Calculations on the band of the Si-O stretch of O bonded to Si and Y (the higher in wavenumber of 2 such; one mode per cell) at the reacting site after the step Y-O-H* + HfCl4 → Y-O-HfCl3* + HCl (earlier: YCp3 binds at O-H and loses Cp as CpH, then H2O replaces the grafted group's Cp with OH, releasing CpH (twice)) on α-cristobalite SiO2(101) surface with 4.9 single silanol groups per nm² (slab model with a cell area of 1.6 nm²) with rev-vdW-DF2 (remark: not checked against measurements; one OH had gained or lost an atom beforehand, which the equation doesn't show; the product may have lower forms) yield a surface-normal component of the infrared intensity per cell of 340 km/mol.
Calculations on the band of the bend of OH bonded to Si (mixed with the Si-O stretch of OH bonded to Si; motion of the slab's own bonds; the lower in wavenumber of 2 such; one mode per cell) at the reacting site before the step O-H* + O-MoO2Cl* → (O)2MoO2* + HCl (earlier: MoO2Cl2 binds at O-H and loses Cl as HCl) on Si(100)-(2×1) surface made up of H–Si–Si–OH dimers with all OH groups on one side of the row (slab model with a cell area of 1.2 nm²) with r²SCAN+rVV10 (remark: not checked against measurements) yield a surface-normal component of the infrared intensity per cell of 2.9 km/mol.